Simulation summary

* GaN (P63mc), wurtzite structure, in hydrostatic tension: DFT-r2SCAN triaxial modulus 3B (three times the bulk modulus) 587 GPa